Simulation summary

1. oxygen vacancy in amorphous mixed In–Ga oxide, metal ratio In:Ga = 1:2, number of atoms: 180, sample index: 5, Fermi level: CBM, reference: ½O2: HISS (remark: a learned potential made the glass; not checked against measurements) defect formation energy at the lowest-energy site, q = +2 3.44 eV, defect formation energy at the lowest-energy site, q = 0 3.14 eV